DFT results

When the (110) surface plane of ZnTi8Sb2 [C2/m] (slab thickness = 7.8 Å) is calculated with r2SCAN+rVV10, the work function is 3.82 eV. When Hg3Se2Te [Cc] is calculated with PBEsol, the shear modulus (Hill average) is 14.01 GPa, the Young's modulus (Hill average) is 38.29 GPa, the Poisson's ratio (Hill average) is 0.367, the longitudinal speed of sound in a polycrystal is 2.880 km/s, the transverse speed of sound in a polycrystal is 1.322 km/s and the elastic Debye temperature is 141.7 K. When Pb at the Nb position (PbNb) in 1T-niobium ditelluride (11.1% Pb substitution) is calculated with HSE06+D3(BJ) (remark: doubtful: the cells may differ in a second way, such as a distortion that only some of them made, so their differences needn't come from the stated change), the density of states within about 0.4 eV of the Fermi level is 0.364 states/eV per atom. When Ag5CuLa2Sr [Amm2] is calculated with PET-OMAD-S (machine-learned potential) (remark: doubtful: it relaxed to a cell whose proportions differ from the given one's by over 8%), the bulk modulus is 52 GPa. We ran BEEF-vdW on the (110) surface of Ca2LaZn3 [P4/mmm] (10.2 Å film) and found that its density of states within about 0.2 eV of the Fermi level is 0.961 states/eV per atom. When a neutral vacancy on the Ni sublattice (VNi) (11-fold site) in HfNi6Ge4 [P-6m2] (periodic cell with 33 atoms) is calculated with r2SCAN, the mean outward shift of the defect site's first shell of neighbours is -0.023 Å and the largest shift of a host atom is 0.183 Å. When ZrRb2Br6 [Fm-3m] is calculated with LDA, the volume is 30.2 Å³/atom. We ran PBEsol on BiInTe2 [R3m] and found that its volume is 33.1 Å³/atom.